At the r2SCAN+U+rVV10 level, Ni(NH$_2$SO$_3$)$_2$·4H$_2$O (space group P$\bar{1}$) shows a Ni NQCC (absolute value) of 6.98 MHz, a frequency of the uppermost Ni NQR line of 3.95 MHz, an electric field gradient V$_{zz}$ at S of 3.04 ×10²¹ V/m², a sulfur electric field gradient (EFG) asymmetry parameter of 0.12, a S NQCC (absolute value) of 5.10 MHz and a frequency of the uppermost S NQR line of 2.56 MHz.
At the r2SCAN shifted to the HSE06 gap level, calcium pyroborate (Ca$_2$B$_2$O$_5$) (space group P2$_1$/c) shows a long-wavelength limit of the optical refractive index n$_∞$ of 1.65, an ε$_∞$ of 2.73, a refractive index at a wavelength of 589 nm of 1.67, a long-wavelength Δn of 0.079, a birefringence value (Δn) at λ = 589 nm of 0.082 and an Abbe number of 66.
At the DFT-r2SCAN level, In$_3$PtSr$_3$ (space group C2/m) shows a second-order elastic constant C$_{46}$ of 3.3 GPa.
According to DFT-r2SCAN, La3MnCo8 (space group R3m) has a formation energy of 0.1 eV per atom.
According to DFT-r2SCAN, Zn$_4$AuCa$_2$Ge$_3$ (space group P$\bar{4}$m2) has a K$_0$ of 74 GPa.
According to DFT-r2SCAN, CaAu5Al (space group I-4m2) has an unscreened free-carrier plasma energy ħω_p of 4.96 eV, a minimum unscreened ħω_p over polarizations of 4.83 eV, a negative of the ratio of the real to the imaginary part of the permittivity at 633 nm of 0.52, a solar absorptance α$_s$ (opaque) of 33 %, a luminous transmittance T$_{lum}$ for a 10 nm thin film of 27 % and an energy width ΔE of the hyperbolic window of 0.00 eV.
At the DFT-r2SCAN level, BaSrZnGa (space group F-43m) shows an electron occupation of the 5p subshell per barium atom of 6.0, a band center ε_5p − E$_F$ of occupied Ba states of -13.67 eV, an electron occupation of the 3d subshell per zinc atom of 10, a band center ε_3d − E$_F$ of occupied Zn states of -7.22 eV, an electron occupation of the 4s subshell per gallium atom of 1.7 and a band center ε_4s − E$_F$ of occupied Ga states of -5.52 eV.
According to r2SCAN+rVV10, Cs$_8$As$_2$Se (space group Immm) has a hole eff. mass (b direction) of 0.99 mₑ, a m$_h$* along a of 1.4 mₑ and a hole effective mass along c of 5.4 mₑ.
At the DFT-r2SCAN level, Zn$_4$Ni$_5$W (space group P4/mmm) shows an unscreened free-carrier plasma energy ħω_p of 4.97 eV, a minimum unscreened ħω_p over polarizations of 4.89 eV, a position of the lowest plasmon resonance of 14.02 eV, a negative of the ratio of the real to the imaginary part of the permittivity at 633 nm of 0.36, a solar absorptance α$_s$ (opaque) of 36 % and a luminous transmittance T$_{lum}$ for a 10 nm thin film of 27 %.
According to DFT-HSE06, Ti6CBr12 (space group P-1) has a max. abs. magnetic moment per Ti atom (within atomic spheres) of 0.88 μ_B.
At the DFT-r2SCAN level, ditantalum nitride (Ta$_2$N) (space group P$\bar{3}$1m) shows a perceptual lightness L* of 77, an a* value of -1, a b* coordinate in CIELAB colour space of 4 and a metric chroma C*$_{ab}$ of 4.
At the r2SCAN+rVV10 level, LaAg$_2$CsBr$_6$ (space group C2/m) shows an electric field gradient V$_{zz}$ at Cs of -4.87 ×10²¹ V/m², a cesium electric field gradient (EFG) asymmetry parameter of 0.70, a Cs NQCC (absolute value) of 0.404 MHz, a frequency of the uppermost Cs NQR line of 0.082 MHz, an electric field gradient V$_{zz}$ at Ag of -10.4 ×10²¹ V/m² and a silver electric field gradient (EFG) asymmetry parameter of 0.68.